DFT results

When Zn₂SnO₄ (P₄₁₂₂) with Ta at 6.25% of the Sn positions and a dopant density of 7.7×10^20 cm^-3 (periodic charge-neutral doping, pristine r2SCAN lattice constants, SOC not included) is calculated with TASK on r2SCAN geometries (remark: the same calculation in HSE06 missed its lab check), the computed change in the band gap (undoped host with as many electrons in jellium) is -0.028 eV, the rise of the absorption edge (undoped host with as many electrons in jellium) is 0.858 eV, the optical effective mass (undoped host with as many electrons in jellium) is 0.414 m_e and the unscreened plasma energy (undoped host with as many electrons in jellium) is 1.60 eV. When ZnTe (space group F-43m) doped with Br to 1.1×10²¹ cm⁻³ (6.25% substitution of Te) (non-SOC calculation, ordered array of charge-neutral dopants, undoped r2SCAN+rVV10 cell parameters) is calculated with HSE06 on r2SCAN geometries (remark: this method missed its lab check), the computed change in the band gap (undoped host with as many electrons in jellium) is -0.024 eV. When Mg-doped InAlP₂ (P-4m2, 3.12% of In sites substituted, 3.4×10²⁰ cm⁻³) (neutral dopants arranged periodically in an ordered alloy, fixed undoped r2SCAN cell, without spin-orbit interaction) is calculated with LAK on r2SCAN geometries (remark: the same calculation in HSE06 missed its lab check), the computed change in the band gap (undoped host with as many holes in jellium) is 0.012 eV, the optical effective mass (undoped host with as many holes in jellium) is 0.637 m_e and the unscreened plasma energy (undoped host with as many holes in jellium) is 0.858 eV. We ran TASK on r2SCAN geometries on InGaZnO₄:Sn (R3m) at a doping concentration of 4.9×10²⁰ cm⁻³ (4% of Zn replaced) (crystalline, separate Ga and Zn layers, periodic dopants (q = 0), undoped r2SCAN cell, w/o SOC) (remark: the same calculation in HSE06 missed its lab check) and found that its computed change in the band gap (undoped host with as many electrons in jellium) is -0.027 eV, its rise of the absorption edge (undoped host with as many electrons in jellium) is 1.041 eV, its optical effective mass (undoped host with as many electrons in jellium) is 0.417 m_e and its unscreened plasma energy (undoped host with as many electrons in jellium) is 1.80 eV. When heavily doped SiGe (F-43m) with 3.12% substitution of Ge by V ([V] = 7.3×10²⁰ cm⁻³) (neutral dopants arranged periodically in an ordered alloy, fixed undoped r2SCAN cell, without spin-orbit interaction) is calculated with LAK on r2SCAN geometries (remark: the same calculation in HSE06 missed its lab check), the computed change in the band gap (undoped host with as many holes in jellium) is 0.015 eV, the optical effective mass (undoped host with as many holes in jellium) is 0.335 m_e and the unscreened plasma energy (undoped host with as many holes in jellium) is 1.74 eV. We ran TASK on r2SCAN geometries on Ga:MgZnO₂ (Pmc2₁) at [Ga] = 6.6×10²⁰ cm⁻³, i.e. 3.12% of the Zn sites (neutral dopants arranged periodically in an ordered alloy, fixed undoped r2SCAN cell, without spin-orbit interaction) (remark: the same calculation in HSE06 missed its lab check) and found that its computed change in the band gap (undoped host with as many electrons in jellium) is -0.048 eV, its rise of the absorption edge (undoped host with as many electrons in jellium) is 0.652 eV, its optical effective mass (undoped host with as many electrons in jellium) is 0.456 m_e and its unscreened plasma energy (undoped host with as many electrons in jellium) is 1.41 eV. We ran DFT (r2SCAN) on heavily doped InAs (F-43m) with 3.12% substitution of In by Mn ([Mn] = 5.6×10²⁰ cm⁻³) (non-SOC calculation, ordered array of charge-neutral dopants, undoped r2SCAN+rVV10 cell parameters) (remark: the same calculation in HSE06 missed its lab check) and found that its computed change in the band gap (undoped host with as many holes in jellium) is 0.010 eV, its rise of the absorption edge (undoped host with as many holes in jellium) is 0.405 eV, its optical effective mass (undoped host with as many holes in jellium) is 0.476 m_e and its unscreened plasma energy (undoped host with as many holes in jellium) is 1.27 eV. We ran TASK on r2SCAN geometries on heavily doped InSb (F-43m) with 1.56% substitution of Sb by S ([S] = 2.3×10²⁰ cm⁻³) (non-SOC calculation, ordered array of charge-neutral dopants, undoped r2SCAN+rVV10 cell parameters) (remark: the same calculation in HSE06 missed its lab check) and found that its computed change in the band gap (undoped host with as many electrons in jellium) is -0.005 eV. When Ge:Be (Fd-3m, [Be] = 6.8×10²⁰ cm⁻³, 1.56% of Ge sites) (periodic charge-neutral doping, pristine r2SCAN lattice constants, SOC not included, using the L-valley conduction band edge) is calculated with TASK on r2SCAN geometries (remark: the same calculation in HSE06 missed its lab check; the band edge that is followed isn't the host's outermost in this method), the computed change in the band gap (undoped host with as many holes in jellium) is 0.017 eV. When cubic SrTiO3 (Pm-3m) with Sb on 6.25% of the Ti sites (1.0×10²¹ cm⁻³) (periodic array of neutral dopants, at the undoped r2SCAN lattice, no spin-orbit coupling) is calculated with DFT (r2SCAN) (remark: the same calculation in HSE06 missed its lab check; forms that distort the whole host were lower), the computed change in the band gap (undoped host with as many electrons in jellium) is 0.088 eV, the optical effective mass (undoped host with as many electrons in jellium) is 0.740 m_e and the unscreened plasma energy (undoped host with as many electrons in jellium) is 1.40 eV. When Sb-doped cubic SrTiO₃ (Pm-3m) with 3.7% of the Ti sites substituted (6.2×10²⁰ cm⁻³) (periodic charge-neutral doping, pristine r2SCAN lattice constants, SOC not included) is calculated with LAK on r2SCAN geometries (remark: the same calculation in HSE06 missed its lab check; forms that distort the whole host were lower), the computed change in the band gap (undoped host with as many electrons in jellium) is 0.053 eV, the optical effective mass (undoped host with as many electrons in jellium) is 0.750 m_e and the unscreened plasma energy (undoped host with as many electrons in jellium) is 1.07 eV. We ran LAK on r2SCAN geometries on heavily doped InSb (F-43m) with 3.12% substitution of In by Be ([Be] = 4.5×10²⁰ cm⁻³) (non-SOC calculation, ordered array of charge-neutral dopants, undoped r2SCAN+rVV10 cell parameters) (remark: the same calculation in HSE06 missed its lab check) and found that its computed change in the band gap (undoped host with as many holes in jellium) is -0.002 eV, its rise of the absorption edge (undoped host with as many holes in jellium) is 0.397 eV, its optical effective mass (undoped host with as many holes in jellium) is 0.381 m_e and its unscreened plasma energy (undoped host with as many holes in jellium) is 1.28 eV. We ran HSE06 on r2SCAN geometries on c-BN:O (F-43m) with O_N on 1.56% of N sites, 1.3×10²¹ cm⁻³ (periodic charge-neutral doping, pristine r2SCAN lattice constants, SOC not included) (remark: this method missed its lab check) and found that its computed change in the band gap (undoped host with as many electrons in jellium) is -0.063 eV, its optical effective mass (undoped host with as many electrons in jellium) is 0.400 m_e and its unscreened plasma energy (undoped host with as many electrons in jellium) is 2.14 eV. We ran DFT (r2SCAN) on heavily doped AlAs (F-43m) with 3.12% substitution of Al by Cd ([Cd] = 6.8×10²⁰ cm⁻³) (periodic charge-neutral doping, pristine r2SCAN lattice constants, SOC not included) (remark: the same calculation in HSE06 missed its lab check) and found that its computed change in the band gap (undoped host with as many holes in jellium) is 0.025 eV, its optical effective mass (undoped host with as many holes in jellium) is 0.554 m_e and its unscreened plasma energy (undoped host with as many holes in jellium) is 1.30 eV. When wurtzite CdSe (P63mc) with Cl on 2.78% of the Se sites (4.9×10²⁰ cm⁻³) (periodic array of neutral dopants, at the undoped r2SCAN+rVV10 lattice, no spin-orbit coupling) is calculated with HSE06 on r2SCAN geometries (remark: this method missed its lab check), the computed change in the band gap (undoped host with as many electrons in jellium) is -0.058 eV, the rise of the absorption edge (undoped host with as many electrons in jellium) is 1.222 eV, the optical effective mass (undoped host with as many electrons in jellium) is 0.312 m_e and the unscreened plasma energy (undoped host with as many electrons in jellium) is 1.47 eV. We ran LAK on r2SCAN geometries on Zn-doped Si (Fd-3m, 3.12 at.% substitutional Zn, 1.5×10²¹ cm⁻³) (periodic charge-neutral doping, pristine r2SCAN lattice constants, SOC not included) (remark: the same calculation in HSE06 missed its lab check) and found that its computed change in the band gap (undoped host with as many holes in jellium) is 0.064 eV, its optical effective mass (undoped host with as many holes in jellium) is 0.456 m_e and its unscreened plasma energy (undoped host with as many holes in jellium) is 3.06 eV.